Computed values

CuC2NH2I (space group P-1) by HSE06+D3 => atomic volume 15.4 A^3/atom
CdAl2Te4 (space group P-42m) by GW (G0W0@HSE06) => computed Eg 2.62 eV
MgZrZn (space group P4/nmm), (001) in-plane biaxial strain of +2.4% by DFT-r2SCAN => atomic volume 19.6 A^3/atom
Sn2SiS2Se4 (space group P3m1) by DFT (LDA) (remark: doubtful: differences from other cells or methods may come from unequal k-meshes, smearings or other settings) => minimum optical phonon frequency ω_min at the Γ point (imaginary modes negative) 21.71 cm⁻¹
Na2CdZn3AlGaO8 (space group P1) by DFT-r2SCAN => minimum optical phonon frequency ω_min at the Γ point (imaginary modes negative) 82.06 cm⁻¹, mean high-frequency relative permittivity 3.458, zero-frequency electronic refractive index (directional average) 1.859
MgMnP (space group P4/nmm) by DFT-r2SCAN => magnetization M 0.81 μB/atom
Ta3CuAl2 (space group P2/m) by PET-OMat-S (machine-learned potential) => B0 158 GPa
Ti4PdAg (space group Cmmm) by DFT-PBEsol => Debye temperature from elastic constants 370.4 K